Simulation summary

Task: estimate the optB86b-vdW on r²SCAN geometries result for Cu solute in AlRu in Pm3̄m (chemical potentials bounded by the elemental phases or spontaneous vacancy formation, competing compounds not considered) (remark: the same calculation in r2SCAN missed its lab check; this route is in doubt).
Answer: Q (V_Ru mechanism, equilibrium, Ru-rich, from the most stable site) 3.82 eV, equilibrium activation energy for diffusion by the Al vacancy mechanism, relative to its most stable site (Ru-rich limit) 6.08 eV, equilibrium activation energy for diffusion by the Ru vacancy mechanism, relative to its most stable site (Al-rich limit) 2.56 eV and Q (V_Al mechanism, equilibrium, Al-rich, from the most stable site) 9.85 eV